Simulation summary

PBEsol with a finer k-mesh on r²SCAN+rVV10 geometries predicts that a parallel-plate capacitor of wurtzite-type Al0.67Sc0.33N(0001) with both Mo(110) plates grounded (8 cation planes thick, ordered alloy with zigzag chains of the rarer cation, bcc Mo strained to fit the film, single domain, with 1/3 O added for each outermost cation at its top interface, at the bottom electrode) (remark: the same calculation in r2SCAN+rVV10 missed its lab check; an interface reacted; includes any change in the interface's bonding) has a change in the interfacial barrier EC − EF on ferroelectric switching (P away from minus toward the electrode) of -0.38 eV.
binary-encounter-Bethe (BEB) theory on G0W0 levels//ωB97X-D3(BJ) predicts that gaseous Sb(NHMe)3 (name: tris(methylamido)antimony) (remark: this method missed its lab check) has a peak total electron-impact ionisation cross-section of 22.4 Å².
PBE0-D3(BJ)/SMD//B3LYP-D4 with no outer waters gives the aqueous conversion of [Ru(H2PO4)2(OH)(H2O)3] (octahedral, doublet, ligand bound by 2 phosphoryl O, protonated at phosphoryl O ×4) to [Ru(HPO4)(H2PO4)(H2O)4] (octahedral, doublet, ligand bound by 2 phosphoryl O, protonated at phosphoryl O ×3) (balanced by liquid water; ligand, in any protonation state: phosphate) (remark: not checked against measurements) a Gibbs energy change under standard-state conditions at 25 °C of 5.3 kJ/mol.
DFT-PBEsol predicts that the band of the symmetric C-H stretch of CH3 bonded to O (one mode per cell) at the reacting site before the step OMe* → H2C=O* + H* (earlier: OMe is adsorbed alone) on uncovered (0001) face of ruthenium (1.0 nm² surface cell) has an average bond length for the stretching mode of 1.103 Å.
LAK on r²SCAN geometries predicts that a Zn atom (bonded to 4 O; 3.73 Å from the defect) at interstitial H (charge -1; as H on metal; nearest metals Zn at 1.6 Å, Zn at 1.7 Å, In at 3.0 Å, Zn at 3.0 Å and In at 3.1 Å) in amorphous In-Zn mixed oxide with a molar In-to-Zn ratio of 1:3 (remark: such values missed their lab check; a learned potential made the glass; the structure isn't a minimum in HSE06; usually not the lowest form at this charge) has a ⁶⁷Zn quadrupolar coupling constant C_Q of 23.1 MHz.
PBEsol on HSE06 geometries gives the complex formed by Hf-site Sc and O-site N in monoclinic HfO2 (charge +1, spin 1/2, on the O site with 3 Hf at a mean 2.08 Å, about C1 symmetry, nucleus: O with 3 Hf at 2.05 to 2.11 Å, 2.72 Å from the atom with the most spin) an isotropic ¹⁷O hyperfine constant A_iso of -8.25 MHz, an A_dip(¹⁷O) (A∥ = A_iso + 2A_dip) of -6.29 MHz, an e²qQ/h for ¹⁷O of -0.72 MHz and a ∫(ρ↑ − ρ↓) dV over the atom's Voronoi cell of 0.039 electrons.
DFT-r2SCAN gives Nb self-diffusion along the Σ3 (111)[1-10] symmetric tilt grain boundary in bcc Nb (remark: this method missed its lab check; the interface's composition is only metastable; a lower structure of the clean boundary exists) a diffusion barrier of the Nb vacancy along [1-10] of 0.25 eV, a diffusion barrier of the Nb vacancy along [11-2] of 0.25 eV, a Nb SIA migration energy along [1-10] of 1.12 eV and a Nb SIA migration energy along [11-2] of 1.14 eV.
DFT-r2SCAN gives the complex formed by the N vacancy and Al-site Si in wurtzite AlN (total magnetic moment 1 μB for q = +1 and 0 μB for q = 0) (remark: this method missed its lab check) a (+1/0) defect level above the top of the valence band of 3.22 eV and a (+1/0) defect level below the bottom of the conduction band of 1.69 eV.
BEEF-vdW on rev-vdW-DF2 geometries predicts that an ordered monolayer of the thiol C6HF5S (R-SH → RS* + H*, R = pentafluorophenyl, H* on a surface anion) on clean rutile SnO2 (110) surface (remark: this kind of calculation missed its lab check; sensitive to the slab's thickness) has a grafting density giving the lowest per-molecule energy (of 1.86, 2.33 and 3.11) of 1.86 molecules/nm².
HSE06 on r²SCAN geometries predicts that an O atom (bonded to 1 In and 2 Zn; 2.53 Å from the defect) at an O vacancy with one H 2.0 Å away (charge -1; as H on metal; the missing O was bonded to 1 In and 3 Zn; the metals nearest to the vacant site are In at 1.6 Å, Zn at 1.9 Å, Zn at 2.1 Å, Zn at 2.6 Å and Zn at 3.3 Å) in amorphous In-Zn mixed oxide with a molar In-to-Zn ratio of 1:1 (remark: such values missed their lab check; a learned potential made the glass; it may ionize in a larger cell; metals trap two of the electrons, and in HSE06 such forms are almost never as stable as charge +1; the sign means little, as η is near 1) has a C_Q(¹⁷O) of 4.80 MHz.
LDA on r²SCAN+rVV10 geometries predicts that a short-circuited LaNiO3(001)/wurtzite GaN(0001)/LaNiO3(001) capacitor with LaO-terminated electrodes (8-cation-layer film, cubic perovskite LaNiO3 coherently strained to the film, monodomain) (remark: the same calculation in HSE06 missed its lab check; an electrode reconstructed; an interface reacted; in GaN, electron barriers came out too high and hole barriers too low) has an EC − EF at the interface that the polarisation points away from of 1.28 eV, an n-type SBH (polarization into the interface) of 0.37 eV, a p-type Schottky barrier with polarisation pointing away from the interface of 0.70 eV and a p-type Schottky barrier with polarisation pointing towards the interface of 1.61 eV.
r²SCAN+rVV10 gives a free-standing (011) film of 6 cation layers cut from polar orthorhombic (Pca21) ZrO2 (polar axis c, with 3 H2O taken up on each face and 1 × (H⁺ taken off on the positive face and H⁺ added on the negative face) per 38 Å² cell) (remark: not checked against measurements) a mean cation–O bond length for 2-coordinate O on the positively polarized surface of 2.01 Å and an avg. Bader charge of O (CN = 2, +P surface) of -1.28 e.